According to r2SCAN, c-Si (Fd-3m) at a substitutional Bi doping level of 9.2×10²⁰ cm⁻³ (atomic fraction 1.85%) (non-SOC calculation, ordered array of neutral impurities, host at its undoped r2SCAN lattice constants) (remark: not checked against measurements) has a Fermi level above the conduction band edge of 0.259 eV.

At the rev-vdW-DF2 level, the band of the bend of OH bonded to Si (mixed with the Si-O stretch of OH bonded to Si; motion of the slab's own bonds; the 4th highest in wavenumber of 4 such; one mode per cell) at the reacting site before the step O-H* + SiMe2(NMe2)2 → O-SiMe(NMe2)2* + CH4 on amorphous SiO2 with 4.1 OH per nm² (1.5 nm² cell) (remark: such values missed their lab check in r2SCAN+rVV10; one small patch, and a learned potential made the glass; less sure, as it couples to atoms that were held) shows a harmonic wavenumber of 818 cm-1.